Calculated properties

- PuTmK2O6 (Fm-3m, no. 225): DFT-HSE06 (remark: 4f levels left out) calculated band gap 3.11 eV
- In2Ni9Ta (P4/mmm, no. 123): DFT-r2SCAN field gradient Vzz (Ta) 2.84 ×10²¹ V/m², field gradient's asymmetry (Ta) 0.00, quadrupole coupling size (Ta) 218 MHz, highest NQR line (Ta) 46.7 MHz, field gradient Vzz (In) 0.56 ×10²¹ V/m², field gradient's asymmetry (In) 0.00
- Sn3Ir2RhLa3 (P-62m, no. 189): DFT-r2SCAN mean interband ε2 from 800 to 2500 nm 23
- copper selenophosphate (Cu3PSe4) (P-43m, no. 215): DFT-r2SCAN unscreened plasma energy of free electrons 1.97 eV, lowest plasmon 17.34 eV, sunlight absorbed by an opaque piece 67 %, daylight through a 10 nm film 42 %, mean interband ε2 from 800 to 2500 nm 9.4
- Ce2LiRb3Se6 (C2/m, no. 12): r2SCAN+SOC r2SCAN gap with the coupling 1.15 eV
- K2SbSO4F3 (P2_12_12_1, no. 19): DFT-r2SCAN quadrupole coupling size (S) 3.68 MHz, highest NQR line (S) 2.11 MHz
- Zr6FeGa2 (P-62m): DFT-r2SCAN mean Bader basin volume (Zr) 18.1 Å³, mean Bader basin volume (Fe) 21.2 Å³, mean Bader basin volume (Ga) 24.7 Å³
- ScY4S5 (I4/mmm, no. 139): DFT-r2SCAN interband ε2 (0.5 eV) 9.1, interband ε2 (0.75 eV) 3.5, interband ε2 (1 eV) 2.6, interband ε2 (1.25 eV) 1.8, interband ε2 (1.5 eV) 1.5, interband ε2 (2 eV) 1.5
- Ca2PdCu3As4 (P-4m2): DFT-r2SCAN absorption of a small sphere in water (400 to 700 nm) 21 μm²/μm³, absorption of a small sphere in water (700 to 1350 nm) 7.8 μm²/μm³
- YCoC2 (Cmcm): DFT-r2SCAN energy of formation -0.35 eV per atom
- SrGaO2Cl (C2/m): r2SCAN+SOC r2SCAN gap with the coupling 4.12 eV
- VKF4 (Pna2_1, no. 33): DFT-HSE06 sizes of the largest moments within atomic spheres (V) 1.51 μB
- ZnCo5 (P-62m, no. 189): DFT-r2SCAN resistivity times mean free path along worst axis 9.61 ×10⁻¹⁶ Ω m², spin polarisation of current 79 %
- IrCo2Fe (Fm-3m, no. 225): DFT-r2SCAN volume 12.4 Å³ per atom
- Pt3Li4O8 (R-3m, no. 166): DFT-r2SCAN energy of formation -1.29 eV per atom
- Al4Ni2ScLa (Amm2, no. 38): DFT-r2SCAN colour CIELAB (L*) 78, colour CIELAB (a*) 0.00, colour CIELAB (b*) 2, colour CIELAB (C*) 2